First-principles data

1. aqueous cleavage of the Ge-O bond of Ge(GeH3)3-OGeH3 (a cluster model of germanium's native oxide) by OH⁻, 3 additional explicit water molecules, 1 M etchant, associative mechanism: PBE0-D3(BJ)/SMD//B3LYP-D4 (remark: this method missed its lab check) Gibbs free energy of association of the separated reactants into the reactant complex at 25 °C 28.3 kJ mol⁻¹, Gibbs energy of activation for TS1 measured from the separated reactants (Ge-O formation and H transfer, 25 °C) 38.4 kJ mol⁻¹, ΔG(INT) vs. separated reactants (adduct, 25 °C) 39.5 kJ mol⁻¹, ΔG of the product complex vs. separated reactants (25 °C) 14.1 kJ mol⁻¹
2. gas-phase dissociative ionization e⁻ + GeEtCl3 → GeEtCl2⁺ + Cl + 2 e⁻: r2SCAN-D4//ωB97X-D3(BJ) (remark: not checked against measurements) minimum energy thermochemically required for the reaction at 0 K 11.54 eV
3. Al3Ti(110)-Al surface carrying an atomic O adlayer, lateral cell area: 1.4 nm²: rev-vdW-DF2 (remark: not checked against measurements; the surface itself rearranges; lies above a mixture of thinner and denser layers in rev-vdW-DF2) mean formation energy per adsorbate at 8.6 per nm², against O2(g) -4.27 eV, mean formation energy per adsorbate at 10.7 per nm², against O2(g) -4.35 eV
4. gas-phase dissociative ionization e⁻ + GeMe2(iPr) → GeMe2 + iPr⁺ + 2 e⁻: r2SCAN-D4//ωB97X-D3(BJ) (remark: not checked against measurements; a structure keeps a stray imaginary mode) minimum energy thermochemically required for the reaction at 0 K 9.14 eV
5. AlH(CH3)2 adsorbate on RuAl(100), Al-terminated: rev-vdW-DF2 shortest Al(adsorbate)–Al(surface) bond length 2.59 Å, minimum adsorbate–surface Al–Ru distance 2.64 Å, minimum adsorbate–surface C–Al distance 2.32 Å, minimum adsorbate–surface H–Al distance 1.75 Å, longest intra-adsorbate Al-C bond length 2.10 Å, Al-H bond length of the adsorbed species 1.76 Å
6. amorphous InGaZnO4, O atom (bonded to 1 In, 2 Ga and 1 Zn; 3.12 Å from the defect) at an O vacancy holding one H (charge +1; as H on metal; the missing O was bonded to 1 In and 3 Ga; nearest metals Ga at 2.0 Å, Ga at 2.3 Å, Ga at 2.4 Å, In at 2.5 Å and Ga at 3.7 Å): r²SCAN (remark: such values missed their lab check; a learned potential made the glass) C_Q(¹⁷O) 2.43 MHz, quadrupolar asymmetry parameter ηQ 0.28
7. free pair of neutral silver and thallium atoms, lowest-energy electronic solution found, vs. two non-interacting atoms: scalar-relativistic CCSD(T) (remark: not checked against measurements; lacks spin-orbit coupling, which matters here) energy relative to the separated atoms at R = 2 Å 2.517 eV, energy relative to the separated atoms at R = 2.2 Å -0.267 eV, energy relative to the separated atoms at R = 2.4 Å -1.388 eV
8. [Ni(CHN4)(H2O)5]⁺ cation in water, octahedral, triplet, ligand bound by 1 ring N; ligand, in any protonation state: tetrazolate: ωB97M-V/SMD//B3LYP-D4 with no outer waters Wiberg bond index (WBI) for Ni–N(ligand ring) 0.25, Ni–OH₂ bond order (Wiberg) 0.16
9. co-substituted antipolar Pbca-ZrO2 with Sc at a cation fraction of 6.25% and F at an anion fraction of 3.12%, fully relaxed, single Zr30Sc2O62F2 SQS: r2SCAN+rVV10 effective coordination number (ECN) of Sc 7.0, mean bond length at Sc sites 2.154 Å, effective coordination number (ECN) of Zr 6.8, mean bond length at Zr sites 2.148 Å, effective coordination number (ECN) of O 3.5, mean bond length at O sites 2.145 Å
10. anatase TiO2 [I41/amd], Fe on Ti's site, charge 0, spin 2, about D2d symmetry, nucleus: O with 2 Ti at 1.91 to 1.95 Å and 1 Fe at 1.96 Å, 1.96 Å from the atom with the most spin, mean of 4 alike: HSE a_iso(¹⁷O) -13.8 MHz, ¹⁷O anisotropic hfi parameter (A∥ − a)/2 -1.34 MHz, ¹⁷O NQCC -2.85 MHz, electric field gradient asymmetry parameter 0.20, spin-up minus spin-down electron count in the atom's Voronoi cell 0.073 electrons, s-orbital spin population in the atom's PAW sphere 0.006 electrons
11. the reaction W((CH3)3CN)2* → W(CH3C(CH2)(CH3)N)((CH3)3CN)* + H* on W(110): harmonic transition-state theory on RPBE//rev-vdW-DF2 log10 k_fwd (s⁻¹) at 200 °C -2.4, log10 k_fwd (s⁻¹) at 300 °C 0.0, log10 k_fwd (s⁻¹) at 400 °C 1.7
12. amorphous mixed oxide of indium, gallium and zinc in the atomic proportions 3:1:1, O atom (bonded to 3 In and 1 Zn at 2.01 to 2.28 Å), undefected host, quenched structure no. 3: r2SCAN with semicore states (remark: such values missed their lab check; a learned potential made the glass) C_Q(¹⁷O) -2.98 MHz